DFT results

Compound  System  Functional  Remark  Result
vacancy-compensated Sr-doped Pca2₁ ZrO₂, Sr on 6.25% of cation sites and vacancies on 3.12% of O sites  on a (001) polar-phase template at +2% epitaxial strain, in its own energetically favored orientation, one Zr₃₀Sr₂O₆₂ quasirandom configuration  DFT (LDA)  not checked against measurements  calculated energy band gap (counting any defect levels) 3.5 eV
polar orthorhombic (Pca21) HfO₂ with Y on 3.12% of the cation sites and P on 3.12% of the cation sites  fully relaxed Hf₃₀YPO₆₄ supercell, one special quasi-random structure  DFT-HSE06  not checked against measurements  calculated energy band gap (counting any defect levels) 5.9 eV
t-phase HfO₂ (space group P42/nmc) with 9.38 cation% Sc and 9.38 cation% V  fully relaxed Hf₂₆Sc₃V₃O₆₄ supercell, one special quasi-random structure  HSE06 on r2SCAN+rVV10 geometries  not checked against measurements; the tetragonal cell is distorted, and is tetragonal only on average  calculated energy band gap (counting any defect levels) 3.6 eV
antipolar orthorhombic (Pbca) HfO2 with Sc on 6.25% of the cation sites and Mo on 3.12% of the cation sites  stress-free, one quasi-random Hf29Sc2MoO64 cell  HSE06 on r2SCAN+rVV10 geometries  not checked against measurements  calculated energy band gap (counting any defect levels) 3.2 eV
orthorhombic antipolar ZrO₂ (space group No. 61, Pbca) containing lanthanum on 6.25% of its cation sites and charge-balancing oxygen vacancies on 1.56% of its O sites  on a (001) polar-phase template at +3% epitaxial strain, in its own energetically favored orientation, one Zr₃₀La₂O₆₃ quasirandom configuration  HSE06 on r2SCAN+rVV10 geometries  not checked against measurements  calculated energy band gap (counting any defect levels) 5.1 eV
single-layer HfS₂ stacked on polar single-layer CuInP₂Se₆  √3×√3 HfS₂ on the Cu-free side of the 1×1 polar layer, rotated 30°, polar layer strained to match and polarized away from the interface  optB86b-vdW  not checked against measurements  calculated energy band gap 0.3 eV
sodium- and yttrium-codoped wurtzite ZnO, with 16.7% and 16.7% of cation sites occupied, respectively  fully relaxed Zn₃₂Na₈Y₈O₄₈ supercell, one special quasi-random structure  DFT-r2SCAN  the same calculation in HSE06 missed its lab check  calculated energy band gap (counting any defect levels) 1.5 eV
CuInP₂S₆-type AgGaP₂S₆ monolayer  initialized with a polar distortion and relaxed  HSE06 on r2SCAN+rVV10 geometries  not checked against measurements; it has no polar well  calculated energy band gap 2.4 eV
polar orthorhombic (Pca21) ZrO2 with Ba on 6.25% of the cation sites and compensating vacancies on 3.12% of the O sites  (111) film at 0% biaxial strain, one quasi-random Zr30Ba2O62 cell, uniform polarization reversal with oxygen crossing the cation planes, through Pbcm  HSE06 on r2SCAN+rVV10 geometries  -  calculated energy band gap (at the transition state) 4.9 eV
8-formula-unit BaTiO₃ perovskite supercell with 2 Pb substituted for Ba  single SQS, zero stress, space group Cm  HSE06 on r2SCAN+rVV10 geometries  not checked against measurements  calculated energy band gap 3.6 eV
vacancy-compensated In-doped Pca2₁ HfO₂, In on 6.25% of cation sites and vacancies on 1.56% of O sites  (001) film, +2% biaxial strain, Hf₃₀In₂O₆₃ SQS cell, homogeneous polarization switching with polar and spacer layers interchanged  HSE06 on r2SCAN+rVV10 geometries  -  calculated energy band gap (at the transition state) 4.8 eV
monolayer of MgCl₂ stacked on an identically oriented PtSe₂ monolayer in the AbC AbC arrangement  sites labeled bottom to top, uppercase for anions and lowercase for cations, strained to the same lattice parameter  HSE06 on r2SCAN+rVV10 geometries  not checked against measurements  calculated energy band gap 1.9 eV